| crystal | symmetry | system | functional | remark | electronic DOS g(E_F) [states/eV per atom] |
|---|---|---|---|---|---|
| cubic SrNbO₃ | - | +2.4% biaxial strain in the (001) plane | AM05 | doubtful: the k-mesh, or the interpolation on it, may be too coarse | 0.261 |
| YHfZr₃AlN₂ | No. 156 | - | DFT (PBEsol) | - | 0.641 |